Calculated properties

formula & symmetry & system & method & remark & result \\
\hline
single Co adatom on Au(111) with both in-plane lattice constants reduced by 1.5% & - & - & r2SCAN+rVV10 & this method missed its lab check on metal adatoms & adsorption energy relative to the free atom (negative = bound) -3.013 eV \\
α-cristobalite SiO2(101) with 4.9 single silanols per nm² & - & reaction O-H* + BCl3 → O-BCl2* + HCl (first ligand exchange), 1.63 nm² cell & transition-state theory on ωB97M-V//r2SCAN+rVV10 & r2SCAN+rVV10 missed its lab check on barriers; a lower path may exist; other bonds change too & log10 of the surface reaction rate constant in s⁻¹, starting from the adsorbed state, at 100 °C 7.3; log10 of the surface reaction rate constant in s⁻¹, starting from the adsorbed state, at 200 °C 8.3 \\
SiC & P6₃mc & Mg_Si at the C-core 30° Shockley partial in the basal plane, 4H polytype, Burgers vector 1/3⟨1-100⟩, line along ⟨11-20⟩, glide plane (0001), core structure: glide set, with its core atoms paired along the line, one defect per 12.3 Å of line & HSE06 on r2SCAN geometries & the same calculation in r2SCAN missed its lab check in Si & binding energy to the dislocation (positive = attractive) for a mid-gap Fermi level, charge state -1 at the core and -2 in the bulk 1.03 eV; binding energy to the dislocation in charge state 0 (positive = attractive) 1.66 eV; binding energy to the dislocation in charge state -1 (positive = attractive) 1.45 eV; binding energy to the dislocation in charge state -2 (positive = attractive) 0.76 eV \\
Mo atom dissolved interstitially in amorphous TiB₂ & - & relaxed from the largest voids, site-averaged & PBEsol on r2SCAN geometries & the same calculation in r2SCAN missed its lab check; a learned potential made the glass; the glass settled further at some sites; an estimate, as the glass settled further at some sites; single hops understate the barrier to diffusion & solution energy at the transition state of the lowest-barrier hop (bulk Mo reference) 1.65 eV \\